Compound; System; Functional; Remark; Result
a-HfO₂ slab with 6.7 surface OH per nm²; "reaction O-H* + Hf(NMe2)4 → O-Hf(NMe2)3* + HNMe2 (Hf(NMe2)4 = tetrakis(dimethylamido)hafnium) at a full inhibitor layer of HCOOH (bound by HCOOH + OH* → CHO2* + H2O; 6.7 per nm²), less one molecule per cell,, 1.19 nm² periodic slab model"; optB88-vdW//r2SCAN+rVV10; "not checked against measurements; a lower path may exist; an unconfirmed saddle; one patch of a glass that a learned potential made; other bonds change too; the inhibitors move aside, over an unknown barrier"; "TS energy relative to separated reactants -1.12 eV; ΔE‡ (from the adsorbed state) 0.29 eV"
bare (111) face of copper; "tricarbonyl(trimethylenemethane)ruthenium adsorbed on a full inhibitor layer of 1-hexene (bound by BuCHCH2 → C6H11* + ½ H2; 2.7 per nm²), less one molecule per cell,, 1.48 nm² slab cell, gas phase at 10 Pa"; transition-state theory on optB88-vdW//r2SCAN+rVV10; "not checked against measurements; the inhibitors move aside, over an unknown barrier; with estimated vibrations"; log10 of the equilibrium fractional coverage by the intact molecule at 250 °C, ignoring reactions -8.6
(111)-oriented TiN terminated by a full monolayer of fluorine instead of the next plane of nitrogen; MoCl5 adsorbed, 0.93 nm² periodic slab model; transition-state theory on optB88-vdW//r2SCAN+rVV10; not checked against measurements; "Arrhenius activation energy for molecular desorption (250 °C) 0.65 eV; log10(k_des/s⁻¹) for molecular desorption at 150 °C 9.2; log10(k_des/s⁻¹) for molecular desorption at 250 °C 10.7; log10(k_des/s⁻¹) for molecular desorption at 350 °C 11.7; log10(k_des/s⁻¹) for molecular desorption at 450 °C 12.4"
W(110) with a (2×1) array of threefold-coordinated O adatoms at a coverage of 0.5 ML; "reaction Hf(NMe2)4 → C8H23HfN4* + H* (by C-H scission, on the surface's metal atoms; Hf(NMe2)4 = tetrakis(dimethylamido)hafnium) at a full inhibitor layer of (dimethylamino)trimethylsilane (bound by SiMe3(NMe2) → SiC3H9* + C2H6N*; 1.2 per nm²), 1.70 nm² slab cell, gas phase at 10 Pa"; transition-state theory on r2SCAN+rVV10; "not checked against measurements; with estimated vibrations"; base-10 logarithm of the Arrhenius A factor for reaction from the adsorbed precursor state in s⁻¹ at 250 °C 8.1
SiOCH, modeled as methylated amorphous SiO₂ with 2.8 Si-CH₃ and 1.4 OH per nm²; "reaction O-H* + AlHMe2 → O-AlHMe* + CH4 (AlHMe2 = hydridodimethylaluminium) at a full inhibitor layer of (dimethylamino)trimethylsilane (bound by SiMe3(NMe2) + H* → SiC3H9* + C2H7N; 0.7 per nm²), 1.45 nm² slab cell, gas phase at 10 Pa"; transition-state theory on HSE06-D3(BJ)//r2SCAN+rVV10; "not checked against measurements; one patch of a glass that a learned potential made; the slab may have a lower form; with estimated vibrations"; log10 of the rate constant from the adsorbed state in s⁻¹ at 250 °C -1.2
bare Ru(0001); "reaction [C4H6O2]H* + RuO4 → [C4H6O2]ORuO2(OH)* at a full inhibitor layer of butanoic acid (bound by nPrCOOH → C4H7O2* + ½ H2; 6.3 per nm²), 1.57 nm² cell"; r2SCAN+rVV10; "not checked against measurements; an unconfirmed saddle; the adsorbed precursor is ionized, so this holds only at about one per cell"; ΔE‡ (from the adsorbed state) 1.40 eV
Si(100)-(2×1), with one H on each dimer atom, carrying the product of Ru(chd)(CO)3 → Ru(chd)(CO)2* + CO; H2 adsorbed, 1.18 nm² periodic slab model; ωB97M-V//r2SCAN+rVV10; not checked against measurements; energy change on adsorption of the intact molecule (negative if bound) -0.08 eV
wurtzite CoO(0001) with 5.7 bridging OH per nm² (a model of cobalt's native oxide); "reaction O-[C6H11]* + HfCl4 → O-HfCl3* + [C6H11]Cl* at a full inhibitor layer of 3-hexyne (bound by hexyne + H* → C6H11*; 2.8 per nm²), less one molecule per cell,, 1.40 nm² cell, gas at 10 Pa"; transition-state theory on HSE06-D3(BJ)//r2SCAN+rVV10; "not checked against measurements; an unconfirmed saddle; with estimated vibrations"; log10 of the rate constant from the adsorbed state in s⁻¹ at 250 °C -20.5